DFT results

- gas-phase dipolar dissociation e⁻ + Ge(SiH3)4 → Ge(SiH3)3⁻ + SiH3⁺ + e⁻: CCSD(T)//ωB97X-D3(BJ) (remark: not checked against measurements) thermodynamic threshold (T = 0 K) 8.56 eV
- CoSi (P213), freestanding 1.1 nm (100) film, 20 atomic planes, top and bottom Co/Si-terminated and truncated 0.87 Å above the next Co/Si plane, ordered F adatoms on the top face at a coverage of 5.2 nm⁻², 300 K, in-plane transport along the less conducting <100> axis: PBEsol on rescaled r2SCAN geometries (remark: not checked against measurements; functionals differ widely on its moments) ballistic conductance per unit width 3.09 G₀/nm, ballistic conductance per unit cross-sectional area 0.218 ×10¹⁵ S/m², ballistic conductance per area normalized to the bulk value 2.89, conductivity relative to bulk at the same constant relaxation time 2.05, fraction of the adsorbate-free film's ballistic conductance along the same lattice direction 0.648
- ZnGaInO4 (P2/m), complex of a Si-for-Ga substitution and the O self-interstitial, Ga and Zn ordered in rows, charge +1, C1 but nearly Cs symmetry, local vibrational mode: the 2nd highest of 4, mainly a stretch of O-Si: PBEsol at r2SCAN's lattice (remark: its lab check passed, but had no case like this) harmonic wavenumber 770 cm^-1
- H2 adsorbed on Mo(110) with an Cl precoverage of 8.9 nm⁻², surface cell area 1.12 nm²: optB88-vdW//rev-vdW-DF2 (remark: the same calculation in rev-vdW-DF2 missed its lab check on clean surfaces; it may split as it lands; it binds differently on the clean surface) change in E_ads with respect to the pristine surface (positive = less strongly bound) 0.29 eV
- adsorbate-free Ru(0001), band of the in-plane vibration of H bonded to three Ru (the higher in wavenumber of 2 such; one mode per cell) at the reacting site before the step Me* + H* → CH4 (earlier: CH4 dissociates at a bond to H), cell area 1.0 nm²: r2SCAN+rVV10 (remark: such values missed their lab check in r2SCAN+rVV10) harmonic wavenumber 902 cm^-1, harmonic wavenumber after deuteration (H → D) 638 cm^-1
- low-density non-crystalline SiO2, reaction Si-O + H2O → Si-OH + H-O of one molecule with one Si-O bond, breaking one 1.63 Å bond, chosen for its low saddle-point energy, between an attacked Si with 4 O ligands and a leaving O linking 2 Si at an angle of 125°: r2SCAN+rVV10 (remark: this method missed its lab check on reaction energies; the glass is a bond-switching model) reaction Gibbs energy at 25 °C and 1 bar partial pressure of each gas 0.23 eV, reaction Gibbs energy at 400 °C and 1 bar partial pressure of each gas 0.83 eV, reaction Gibbs energy at 900 °C and 1 bar partial pressure of each gas 1.58 eV
- formation of Ta(HF)(NH)F3* from Ta(NH2)F4* on the N-terminated (10-11) facet of ε-phase TaN: optB88-vdW//rev-vdW-DF2 (remark: this method puts whole depositions too far uphill) ΔE_rxn (species adsorbed separately) 0.83 eV
- the asymmetric 12.7° tilt grain boundary about [110], (-6 6 7)/(-7 7 5) in fcc Cu: DFT-r2SCAN (remark: a lower structure may exist; may depend on the cell's size) V_exc per unit area 0.23 Å, shortest Cu–Cu interatomic distance 2.35 Å
- fluorine incorporated in place of oxygen in an amorphous In-Ga-O network (In-to-Ga ratio of 1 to 1), O site originally coordinated by two Ga at 1.84 and 1.84 Å and one In at 2.18 Å: DFT-r2SCAN (remark: a learned potential made the glass; not checked against measurements; one site in one model) energy of reaction of ½F2 with the oxygen vacancy of charge 0 to give a filled site of charge +1 (Fermi level at the bottom of the conduction band, negative if energetically favourable) -4.60 eV, energy of reaction of ½F2 with the oxygen vacancy of charge +2 to give a filled site of charge +1 (Fermi level at the bottom of the conduction band, negative if energetically favourable) -4.09 eV
- fluorinated alpha-Al2O3(0001), 15.3 F/nm², ligand transfer F* + BCl3 → Cl* + BFCl2, which hands Cl to a top Al atom (originally bonded to 3 O and 3 F; already with 2 Cl in place of as many F), 1.37 nm² surface cell: transition-state theory on RPBE//r2SCAN+rVV10 (remark: r2SCAN+rVV10 missed its lab check on barriers; a lower path may exist; a surface atom is also pulled from its site; this method's largest rise lies between other states) base-10 logarithm of the forward rate per unoccupied site in s⁻¹, from the gas at 1 Torr, 150 °C -3.6, base-10 logarithm of the forward rate per unoccupied site in s⁻¹, from the gas at 1 Torr, 250 °C -2.1, base-10 logarithm of the forward rate per unoccupied site in s⁻¹, from the gas at 1 Torr, 350 °C -1.0
- clean tungsten (110) surface, reaction [S]* + HfCl4 → Cl* + [S]HfCl3* at a full inhibitor layer of benzenethiol (bound by PhSH → C6H5* + S* + ½ H2; 2.0 per nm²), 1.48 nm² supercell: rev-vdW-DF2//r2SCAN+rVV10 (remark: not checked against measurements) TS energy relative to separated reactants -0.93 eV, E_a from the adsorbed state 0.17 eV, ΔE_rxn (separated reactants → adsorbed products) -1.02 eV, overall reaction energy, separated reactants to separated products 3.58 eV
- Si2Cl6/Si(100)-(2×1) with NH2 and H on opposite ends of each dimer and every NH2 on the same side of the row, non-dissociative adsorption, θ = 0.85 nm⁻²: ωB97M-V//r2SCAN+rVV10 (remark: not checked against measurements) adsorption energy, negative when adsorption is favourable -0.75 eV